DFT results

According to r²SCAN+rVV10, monoclinic UBr3Cl [C2/m] has a volume per atom of 33.0 Å³ per atom.
At the DFT-r2SCAN level, tetragonal SnCo2Hf2 [P4/mbm] shows a number of 5d electrons per hafnium atom in filled states of 3.2, a mean energy of the filled hafnium 5d states measured from the Fermi level of -2.61 eV, a number of 3d electrons per cobalt atom in filled states of 7.8, a mean energy of the filled cobalt 3d states measured from the Fermi level of -2.45 eV, a number of 5s electrons per tin atom in filled states of 1.3 and a mean energy of the filled tin 5s states measured from the Fermi level of -8.53 eV.
At the DFT-r2SCAN level, rhombohedral Y8BSe4S3 [R-3m] (remark: metallic, and in good metals electrons carry most of the heat) shows a bulk/shear modulus ratio of 1.54, a longitudinal acoustic velocity of 5.53 km s⁻¹, a transverse elastic wave velocity vt of 3.26 km s⁻¹, an average sound velocity of 3.62 km s⁻¹, a characteristic Debye temperature Θ of 381 K and a κL,min of 0.84 W m⁻¹ K⁻¹.
According to DFT-r2SCAN, tetragonal palladium(II) fluoride has an ab-plane effective electron mass of 1.8 mₑ and a me* along c of 2.0 mₑ.
According to DFT-r2SCAN, tetragonal Rh5Sc2P2 [P4/mmm] has an E_f of -1.04 eV/atom.
According to DFT-r2SCAN, rhombohedral AlCo3Sc2 [R-3m] has an E_f of -0.37 eV/atom.
At the DFT-r2SCAN level, Ca3LaZn4 [P4/mmm] shows a 400–700 nm absorption cross section per volume of a sphere in water in the small-particle limit of 29 μm²/μm³ and a 700–1350 nm absorption cross section per volume of a sphere in water in the small-particle limit of 6.7 μm²/μm³.
According to DFT-r2SCAN, tetragonal Ga7PtLa2 [P-4m2] has an average partial charge on lanthanum by Bader partitioning of 1.51 e, an average partial charge on platinum by Bader partitioning of -1.36 e and an average partial charge on gallium by Bader partitioning of -0.24 e.
At the r²SCAN+rVV10 level, rock salt neptunium antimonide shows a reflectance at 450 nm of 36 %, a reflectance at 550 nm of 38 %, a reflectance at 633 nm of 39 % and a reflectance at 650 nm of 39 %.
According to DFT-r2SCAN, LaCuAgSn2 [I-4m2] has an electronic density of states at the Fermi level N(EF) of 0.28 per eV per atom.
According to DFT-r2SCAN, tetragonal Mo5B2As [I4/mcm] has an average partial charge on molybdenum by Bader partitioning of 0.58 e, an average partial charge on boron by Bader partitioning of -0.93 e and an average partial charge on arsenic by Bader partitioning of -1.04 e.
At the DFT-r2SCAN level, orthorhombic ZnCu2Mn [Pmn21] shows a volume per atom of 12.8 Å³ per atom.
At the r²SCAN+U level, triclinic WCr2F8 [P-1] shows an energy above the convex hull of 191 meV atom⁻¹ and a density of 5.10 g/cm^3.
At the DFT-r2SCAN level, tetragonal Sn4In3AgBa2 [P-4m2] shows an average partial charge on barium by Bader partitioning of 1.31 e, an average partial charge on silver by Bader partitioning of -0.42 e, an average partial charge on indium by Bader partitioning of -0.09 e and an average partial charge on tin by Bader partitioning of -0.48 e.
At the DFT-r2SCAN level, tetragonal Ga5CoZr [P4/mmm] shows an E_f of -0.41 eV/atom.
According to DFT-r2SCAN, tetragonal InNi5Si [P4/mmm] has a reflectance at 450 nm of 49 %, a reflectance at 550 nm of 59 %, a reflectance at 633 nm of 63 % and a reflectance at 650 nm of 64 %.
At the DFT-r2SCAN level, monoclinic FeCr3Hf2 [C2/m] shows a product of resistivity and electron mean free path along the least favourable axis of 18.7 ×10⁻¹⁶ Ω m² and a spin polarization of the current of 32 %.
At the r²SCAN+SOC level, orthorhombic Na7H5O [Cmcm] shows a valence-band spin splitting of 0.00 meV, a VB spin-splitting coefficient α of 0.00 eV Å, a magnitude of the conduction-band spin splitting of 0.00 meV and a conduction-band spin-splitting coefficient α of 0.00 eV Å.
According to DFT-r2SCAN, monoclinic Cr2GaKO8 [C2/m] has an elastic constant C11 of 53.2 GPa, an elastic constant C12 of 28.3 GPa, an elastic constant C13 of 8.7 GPa, an elastic constant C22 of 144 GPa, an elastic constant C23 of 27.1 GPa and an elastic constant C33 of 48.7 GPa.
At the r²SCAN+U level, orthorhombic MoLa3O7 [Pmn21] shows an average QTAIM atomic volume of La of 18.4 Å^3, an average QTAIM atomic volume of Mo of 9.4 Å^3 and an average QTAIM atomic volume of O of 14.2 Å^3.
At the DFT-r2SCAN level, orthorhombic PtBaGe2 [Cmcm] shows a product of resistivity and electron mean free path along the least favourable axis of 49.8 ×10⁻¹⁶ Ω m².
According to DFT-r2SCAN, cubic ZnRhHfMg [F-43m] has a plasma energy of 5.04 eV, a r.m.s. Fermi speed of 5.48 ×10⁵ m/s and an electrical resistivity times electron MFP of 10.7 ×10⁻¹⁶ Ω m².
At the r²SCAN shifted to the HSE06 gap level, monoclinic Bi14O34S5 [C2] shows a static index of refraction (electronic only) of 2.15, an ε∞ of 4.61, a n at 589 nm of 2.30, a double refraction at long wavelengths of 0.074, an optical birefringence at 589 nm of 0.141 and a photon energy at which the direct absorption coefficient reaches 1 μm⁻¹ of 2.23 eV.
According to DFT-r2SCAN, hexagonal AuCuPtMg3Y3 [P-6] has an average partial charge on yttrium by Bader partitioning of 1.61 e, an average partial charge on magnesium by Bader partitioning of 1.32 e, an average partial charge on platinum by Bader partitioning of -3.10 e, an average partial charge on copper by Bader partitioning of -3.05 e and an average partial charge on gold by Bader partitioning of -2.64 e.
According to DFT-r2SCAN, TbNiGa [Pnma] (remark: metallic, and in good metals electrons carry most of the heat) has a bulk/shear modulus ratio of 3.80, a longitudinal acoustic velocity of 3.85 km s⁻¹, a transverse elastic wave velocity vt of 1.70 km s⁻¹, an average sound velocity of 1.92 km s⁻¹, a characteristic Debye temperature Θ of 219 K and a κL,min of 0.59 W m⁻¹ K⁻¹.
According to DFT-r2SCAN, RbIn5S8 [C2/m] has an average partial charge on rubidium by Bader partitioning of 0.86 e, an average partial charge on indium by Bader partitioning of 1.43 e and an average partial charge on sulfur by Bader partitioning of -1.00 e.
According to DFT-r2SCAN, orthorhombic Ca3SiAs4 [Pnma] has a hole effective mass along [010] of 0.21 mₑ, a mh* along c of 0.85 mₑ and a hole mass along the a-axis of 3.1 mₑ.
At the DFT-r2SCAN level, cubic ordered V3In0.5Ga0.5 [Pm-3] shows a number of 4s electrons per gallium atom in filled states of 1.2, a mean energy of the filled gallium 4s states measured from the Fermi level of -7.07 eV, a number of 4p electrons per gallium atom in filled states of 2.8 and a mean energy of the filled gallium 4p states measured from the Fermi level of -2.71 eV.
At the r²SCAN+rVV10 level, rhombohedral Sn4AuAs3 [R3m] shows a product of resistivity and electron mean free path along the least favourable axis of 164 ×10⁻¹⁶ Ω m².
According to DFT-r2SCAN, Zr4NSe5 [C2/m] has an unscreened Drude plasma energy of 2.23 eV, a minimum unscreened ħω_p over polarizations of 0.98 eV, an energy of the lowest-lying plasmon of 19.39 eV, an αs (opaque sample) of 59 %, a luminous transmittance T_lum for a 10 nm thin film of 29 % and an energy width ΔE of the hyperbolic window of 0.44 eV.
At the DFT-r2SCAN level, rhombohedral ZnRh4MgSc2 [R-3m] shows a number of 3d electrons per scandium atom in filled states of 1.8, a mean energy of the filled scandium 3d states measured from the Fermi level of -2.43 eV, a number of 4d electrons per rhodium atom in filled states of 8.6, a mean energy of the filled rhodium 4d states measured from the Fermi level of -2.20 eV, a number of 3d electrons per zinc atom in filled states of 10 and a mean energy of the filled zinc 3d states measured from the Fermi level of -6.77 eV.
At the r²SCAN+rVV10 level, triclinic C12H12N6O4 [P-1] shows an elastic constant C44 of 7.3 GPa, an elastic constant C55 of 11.4 GPa, an elastic constant C66 of 7.9 GPa, an elastic constant C14 of -0.6 GPa, an elastic constant C15 of 4.8 GPa and an elastic constant C16 of -1.2 GPa.